N₂H₄* → NH₂NH* + H* on Ru(0001) with 2.0 trimethylenemethane units per nm² preadsorbed (1.02 nm² cell, tmm: trimethylenemethane) was studied in harmonic transition-state theory on r2SCAN+rVV10//rev-vdW-DF2 (remark: the same calculation in rev-vdW-DF2 missed its lab check on clean surfaces' barriers), where its log10 of the forward rate constant in s⁻¹ (200 °C) equals 7.6, its log10 of the forward rate constant in s⁻¹ (300 °C) equals 8.5, its log10 of the forward rate constant in s⁻¹ (400 °C) equals 9.3 and its log10 of the backward rate constant in s⁻¹ (300 °C, per site at unit coverages) equals -1.0.

the elementary step Rh(CH₂CHCH₂)₃* → Rh(CH₂CHCH₂)₂(CH₂CHCH)* + H* on CO-covered Rh(211) with 7.3 preadsorbed CO per nm² (1.78 nm² cell) was studied in harmonic transition-state theory on RPBE//rev-vdW-DF2 (remark: an adsorbed state may be short-lived; the barrier may be too high, as the path starts above the reactants' lowest state; may be too fast, as any rise to the separated fragments isn't counted; the reactant is unbound in this method, so this means little), where its log10 of the forward rate constant in s⁻¹ (200 °C) equals 0.8, its log10 of the forward rate constant in s⁻¹ (300 °C) equals 2.8 and its log10 of the forward rate constant in s⁻¹ (400 °C) equals 4.3.